Y5Rh2O12 (C2/m) by optPBE-vdW (remark: doubtful: it includes the strain energy of another functional's geometry) -> formation energy -2.9 eV/atom
GaP (P4_2/mnm) by HSE06 -> calculated smallest direct gap 2.121 eV [observed: GaP (zincblende, F-43m): smallest direct gap 2.78 eV (300 K)]